Q: What does HSE06 give for BaAg2SiTe4 in I-42m, #121?
A: The calculated lowest direct bandgap is 0.75 eV.